Computed values

diffusion of the Si self-interstitial along the coincidence interface of Si-terminated CoSi2(111) with β-Si3N4(0001), matched at 4:1 surface cells, rotated by 0°, Si3N4 strained by -1.2% and -1.2% by r²SCAN (remark: this method missed its lab check; an idealized interface; the defect's lowest form includes an antisite, and might come apart) => migration energy along [-101] 2.43 eV, migration energy along [1-21] 2.43 eV, migration barrier along the easiest direction, referenced to bulk -0.60 eV, migration barrier in the easiest direction minus the bulk's, plus the segregation energy -1.28 eV
gold (Fm-3m), V_Au-mediated Ru_Au diffusion, path: the lowest for long-range travel by r²SCAN => migration energy barrier 1.09 eV
iridium(IV) oxide (P42/mnm), W hopping between interstitial positions by PBEsol on r²SCAN geometries (remark: not checked against measurements) => migration energy along [001] 0.89 eV, migration barrier in all three dimensions 1.17 eV, highest saddle-point energy along the W diffusion path relative to bulk W 3.75 eV, true interstitial energy above the ground-state configuration on a host lattice site 0.13 eV, diffusion barrier between interstitial sites, excluding paths that rest on a host atom's site 0.75 eV
LiAl (Fd-3m), Al on Li's site paired with one Li vacancy by r²SCAN (remark: this method missed its lab check on diffusion in compounds) => migration energy barrier 0.17 eV
wolfram (Im-3m), vacancy (V_W) by GGA-PBEsol (remark: the same calculation in r2SCAN missed its lab check on diffusion in compounds, but not in pure metals) => migration energy barrier 1.72 eV, activation energy of diffusion, formation plus migration 5.13 eV
diffusion of the Si vacancy along the coincidence interface of tetragonal MoSi2(110) with Ta-terminated WC-type TaN(0001), periodic interface cell with 4:9 surface cells, 0.1° between the lattices, TaN strain 2.8% × 2.5% by r²SCAN (remark: this method missed its lab check; an idealized interface) => migration energy along [-111] 1.24 eV, in-plane hopping barrier perpendicular to [-111] 1.45 eV, migration barrier along the easiest direction, referenced to bulk 0.66 eV, migration barrier in the easiest direction minus the bulk's, plus the segregation energy -1.28 eV
Pd2Al3 (P-3m1), interstitial Pd (Pd_i) by r²SCAN (remark: this method missed its lab check on diffusion in compounds; a lower path may exist) => E_m along c 4.66 eV, Q∥c (formation plus migration), stoichiometric crystal at 300 °C 5.26 eV
bixbyite diindium trioxide (Ia-3), Ge hopping between interstitial positions, path: the lowest for long-range travel, charge +2 by r²SCAN (remark: not checked against measurements) => migration energy barrier 0.95 eV
fcc iridium (Fm-3m), V_Ir-mediated In_Ir diffusion, path: the lowest for long-range travel by RPBE => migration energy barrier 2.66 eV
the Si adatom on Si-terminated MnP-type PdSi(011), ideal cut, lowest-energy termination by RPBE (remark: the same calculation in r2SCAN missed its lab check on pure metals' adatoms; this ideal face wouldn't be stable in equilibrium) => migration energy along [100] 0.67 eV, energy barrier to migration at right angles to [100] 0.65 eV
La adatom on the La-terminated C15 Al2La(111) surface, unreconstructed surface by GGA-PBEsol (remark: the same calculation in r2SCAN missed its lab check on pure metals' adatoms; another, rearranged cut of this plane is lower; this ideal face wouldn't be stable in equilibrium) => migration energy barrier 0.24 eV, total activation energy of diffusion (E_form + E_mig), stoichiometric crystal at 300 °C 1.86 eV
adatom of zirconium on the L12 Zr3Al(110) surface terminated by both aluminum and zirconium, unreconstructed, termination with the lowest surface energy by RPBE (remark: the same calculation in r2SCAN missed its lab check on pure metals' adatoms; its lowest form is Zr on Al's site plus Al adatom; this ideal face wouldn't be stable in equilibrium) => migration energy along [001] 1.60 eV, Arrhenius activation energy for diffusion (formation + migration) in direction [001], stoichiometric material at 300 °C 1.86 eV, migration energy in the [001] direction referenced to the lowest metastable state on the path 1.51 eV, saddle-point energy for hopping along [001], referenced to the unreconstructed defect 1.51 eV, energy barrier to migration at right angles to [001] 0.65 eV, Arrhenius activation energy for diffusion (formation + migration) at right angles to [001], stoichiometric material at 300 °C 0.90 eV
hexagonal lanthanum sesquioxide (P-3m1), Zn hopping between interstitial positions, path: the lowest for long-range travel within one plane, charge 0 by HSE (remark: not checked against measurements) => migration energy barrier 0.82 eV, pressure derivative of the migration barrier, dE_m/dP 22.7 Å³, strain derivative of the migration barrier for biaxial strain in the (001) plane (tensile positive) 127 meV/%, lower limit over orientations of the slope of hopping barrier versus tensile strain, uniaxial loading along [100] -21 meV/%, largest (most positive) strain coefficient of the migration energy among orientations, under uniaxial tension along [100] 106 meV/%
δ-titanium(III) nitride, V_Ti-mediated Cu_Ti diffusion, path: the lowest for long-range travel by GGA-PBEsol (remark: not checked against measurements) => migration energy barrier 3.01 eV
nickel monoaluminide (Pm-3m), Mo diffusing by the vacancy mechanism, substitutional on the Ni site, paired with V_Ni by RPBE on r²SCAN geometries (remark: not checked against measurements; an upper bound; activation energies built on it missed their lab check) => migration barrier in all three dimensions 2.42 eV, maximum saddle-point energy of the dopant-moving jumps, with the lowest dopant–vacancy pair as zero 2.42 eV
4H-SiC (P63mc), B migration by the vacancy mechanism, path: the lowest for long-range travel within one plane, on Si's site, paired with a vacancy of Si, charge -2 by HSE (remark: the pair may not be bound; not checked against measurements) => migration energy barrier 3.45 eV
pentatitanium trisilicide (P63/mcm), W hopping between interstitial positions by r²SCAN (remark: not checked against measurements) => migration energy along [001] 0.90 eV, migration barrier in all three dimensions 2.90 eV, highest saddle-point energy along the W diffusion path relative to bulk W 4.05 eV, true interstitial energy above the ground-state configuration on a host lattice site 0.31 eV, diffusion barrier between interstitial sites, excluding paths that rest on a host atom's site 0.59 eV
titanium disilicide (Fddd), W hopping between interstitial positions, cell setting with a < b < c by RPBE on r²SCAN geometries (remark: not checked against measurements) => migration barrier in all three dimensions 1.23 eV, highest saddle-point energy along the W diffusion path relative to bulk W 4.36 eV, true interstitial energy above the ground-state configuration on a host lattice site 0.29 eV, diffusion barrier between interstitial sites, excluding paths that rest on a host atom's site 0.94 eV
molybdenum monophosphide (P-6m2), Ru diffusing by the vacancy mechanism, substitutional on the P site, paired with V_P by HSE06 on r²SCAN geometries (remark: not checked against measurements; an upper bound; a lower path may be missing; a hybrid on so coarse a k-mesh is unreliable in a metal; activation energies built on it missed their lab check) => activation energy for migration within the (001) plane 1.94 eV
diffusion of the O self-interstitial in bulk corundum Al2O3, charge -2 by GGA-PBEsol (remark: not checked against measurements; no finite-size charge correction) => activation energy for migration 0.50 eV
Ti vacancy on Al/Ti-terminated Cmmm Al2Ti(010), no reconstruction, termination of lowest surface energy, lattice parameters a < b by RPBE (remark: the same calculation in r2SCAN missed its lab check on pure metals' adatoms; uses lower magnetic states in which it wasn't relaxed) => migration energy along [100] 2.50 eV, Arrhenius activation energy for diffusion (formation + migration) in direction [100], stoichiometric material at 300 °C 2.80 eV, energy barrier to migration at right angles to [100] 2.47 eV, Arrhenius activation energy for diffusion (formation + migration) at right angles to [100], stoichiometric material at 300 °C 2.78 eV
Cu (Fm-3m), Na migration by the vacancy mechanism, on Cu's site, paired with a vacancy of Cu by optB86b-vdW on r²SCAN geometries (remark: not checked against measurements) => migration barrier in all three dimensions 0.73 eV, maximum saddle-point energy of the dopant-moving jumps, with the lowest dopant–vacancy pair as zero 0.10 eV, E_b(solute–vacancy), with E_b > 0 for attraction 0.32 eV
diffusion of the Si vacancy along the coincidence interface of B20 CoSi(001) with Ti(0001), 6:15 interface supercell, azimuthal rotation 0°, misfit strain of 3.4% and -0.5% taken up by Ti by RPBE (remark: the same calculation in r2SCAN missed its lab check; an idealized interface; metastable, as the host can rebuild around the defect; not relaxed in its magnetic state; the interface was relaxed in a higher electronic state) => migration energy along [010] 1.40 eV
Al vacancy on the Al-terminated (110) surface of D0_22 Al3Nb, unreconstructed, termination with the lowest surface energy by GGA-PBEsol (remark: the same calculation in r2SCAN missed its lab check on pure metals' adatoms) => migration energy along [-110] 0.70 eV, Arrhenius activation energy for diffusion (formation + migration) in direction [-110], stoichiometric material at 300 °C 2.05 eV, energy barrier to migration at right angles to [-110] 1.13 eV, Arrhenius activation energy for diffusion (formation + migration) at right angles to [-110], stoichiometric material at 300 °C 2.48 eV